cubic ordered Sc₀.₇₅In₀.₂₅N (space group Pm3̄m, #221), +2% biaxial strain in the (001) plane, other dimensions held by GGA-PBEsol (remark: without LO-TO splitting) → highest-frequency Γ mode without LO–TO splitting 524 1/cm
tetragonal Ni₃Pd₃GeSi₅ (space group P4mm, #99) by LDA (VWN) → density of states within about 0.4 eV of the Fermi energy 0.302 states/eV per atom
Cs3SbF6 (space group R3), on the lattice of Rb3SbF6 by r²SCAN → theoretical direct band gap 5.231 eV
trigonal WTaSSe₃ (space group P3̄m1, #164) by rVV10 → bulk modulus B 51 GPa
PuB12 (space group Fm-3m) by LDA → magnetic moment per atom 0.3 μ_B/atom
YCrGa5 (space group P4/mmm), no spin by r²SCAN → average volume per atom 18 A^3/atom
tetragonal InPd₂Hf (space group P4/mmm, #123), -1.5% uniaxial strain along [100] by GGA-PBEsol → min. optical phonon freq. at Γ (imag. as negative) 87.19 1/cm
inverse spinel Mg2TiO4 (space group Imma), -3% biaxial strain in the (010) plane by GGA-PBEsol (remark: doubtful) → m_h* (harmonic average over directions) 1.583 mₑ
rhombohedral Sr₂AsI (space group R3̄m, #166) by SevenNet-l3i5 (machine-learned potential) → average volume per atom 37 A^3/atom
orthorhombic Co₅IrSc₆ (space group Cmmm, #65), +4.5% uniaxial strain along [001] by GGA-PBEsol → average volume per atom 15 A^3/atom
hexagonal vanadium(II) sulfide (VS) (space group P6₃mc, #186), spins parallel by GGA-PBEsol → density of states within about 0.4 eV of the Fermi energy 0.955 states/eV per atom, near-E_F spin polarization 3.60 %, largest local magnetic moment (spin contribution) 1.985 Bohr magnetons
triclinic C₂₀H₁₄N₂ (space group P1̄, #2), at 3 GPa by vdW-DF2 → theoretical electronic band gap 1.9 eV
Cs2AgBiBr6 (space group Fm-3m), +2% biaxial strain in the (111) plane by GGA-PBEsol → average volume per atom 36 A^3/atom
RbBaRhF6 (space group F-43m) by LDA → formation energy from the elements -3.0 eV/atom
monoclinic AlScLu₂O₆ (space group C2/m, #12), +3% uniaxial strain along [010] by HSE06+BSE → n(589 nm) with excitonic effects 2.129
In2Si2O7 (space group P21/m), +1.5% uniaxial strain along [100] by GGA-PBEsol → E_strained − E_unstrained 1.011 meV atom⁻¹, uniaxial stress (tension positive) 1.967 GPa